First-principles data

CdSnZn2Te4 in I-4
functional: hybrid DFT (HSE06)
formation energy: -0.41 eV/atom

GePbPd6Sc in P-6
functional: SCAN+rVV10
formation energy: -0.52 eV/atom

SSe3Sr6Te2 in C2/m
functional: DFT-PBEsol
formation energy: -1.96 eV/atom

BiSSbSe2 in Pm
functional: r2SCAN+D3(BJ)
formation energy: -0.36 eV/atom